According to r²SCAN-D4, K at the Al site of silica chabazite containing 3 Ge has a binding of N2 of 25.2 kJ/mol, a binding of CO2 of 43.9 kJ/mol and a largest sphere that passes of 3.5 Å.